First-principles data

Task: estimate the PBE0 result for a neutral O vacancy (next to 3 Si) in ZrSi3O8 (space group Cmmm) (24-atom cell) (remark: doubtful).
Answer: computed largest energy gap near the Fermi level 2.979 eV

Task: estimate the HSE result for brownmillerite-type Ca2Al2O5.
Answer: computed largest energy gap near the Fermi level 5.339 eV and computed E_gap (HOMO-LUMO) 5.339 eV

Task: estimate the HSE result for a substitutional Mo impurity at the In site in InSb (space group P3m1) (1/18 substitution).
Answer: computed largest energy gap near the Fermi level 0.375 eV, total spin moment ms of the cell 3 Bohr magnetons and maximum local spin moment 2.096 Bohr magnetons
Experiment gives undoped InSb (zincblende, F-43m) a band gap of 0.17 eV (300 K).

Q: What does HSE06+D3(BJ) give for a neutral Br-on-Cl antisite in BrCl (space group Cmcm) (supercell of 32 atoms)?
A: The computed largest energy gap near the Fermi level is 2.967 eV and the computed E_gap (HOMO-LUMO) is 2.967 eV.

Q: What does GW (G₀W₀@r2SCAN) give for CuInTe2 (space group I-42d)?
A: The computed largest energy gap near the Fermi level is 0.532 eV and the computed E_gap (HOMO-LUMO) is 0.532 eV.
Experiment gives it a band gap of 0.95 eV (chalcopyrite, 298 K).

Q: What does HSE give for a neutral S-on-Hg antisite (site 3 of 3) in CdHg3Zn2S6 (space group P3m1) (36-atom cell)?
A: The computed largest energy gap near the Fermi level is 1.065 eV and the computed E_gap (HOMO-LUMO) is 1.065 eV.

Q: What does GGA-PBEsol give for a neutral Zn vacancy defect (site 1 of 3) in MgZn7S8 (space group P3m1) (supercell of 32 atoms)?
A: The computed largest energy gap near the Fermi level is 2.232 eV and the computed E_gap (HOMO-LUMO) is 0.000 eV.

Task: estimate the DD-RSH-CAM result for a neutral Se-on-Ga antisite (site 6 of 7) in Ga7AlSe8 (space group P3m1) (supercell of 48 atoms) (remark: doubtful: the run may have ended in a false, metastable or unconverged electronic or spin state).
Answer: computed largest energy gap near the Fermi level 0.908 eV, computed E_gap (HOMO-LUMO) 0.000 eV, total spin moment ms of the cell 0.500 Bohr magnetons and maximum local spin moment 0.222 Bohr magnetons

Q: What does HSE give for a substitutional Pb impurity at the Ga site (next to 4 As) in Ga5As4Sb (space group I-4) (1/20 substitution)?
A: The computed largest energy gap near the Fermi level is 0.701 eV and the computed E_gap (HOMO-LUMO) is 0.000 eV.

Q: What does CAM-B3LYP give for Ni2GeO4 (space group Fd-3m)?
A: The computed largest energy gap near the Fermi level is 7.143 eV, the computed E_gap (HOMO-LUMO) is 7.143 eV and the maximum local spin moment is 1.739 Bohr magnetons.
In the lab, it shows an ordered moment of 2.2 μB (cubic, for Ni, 4.2 K).

Task: estimate the HSE result for a neutral Te vacancy in a sheet of GeTe (36-atom cell).
Answer: computed largest energy gap near the Fermi level 0.295 eV and computed E_gap (HOMO-LUMO) 0.295 eV

Task: estimate the HSE result for a substitutional Ge impurity at the Ag site (4-fold site) in Ag6SiSO8 (space group I41/amd) (1/12 substitution) (remark: doubtful).
Answer: computed largest energy gap near the Fermi level 0.961 eV